Calculated properties

YGa3 (Pm-3m), (221) face by r2SCAN => WF 3.77 eV